Calculations on Sn at the Σ9 (114)[1-10] symmetric tilt grain boundary in bcc Mo (1.19 solute atoms per nm²) with PBEsol (remark: the same calculation in r2SCAN missed its lab check) yield a segregation energy at the most stable site, relative to the most stable site in bulk Mo (negative = bound) of -1.23 eV.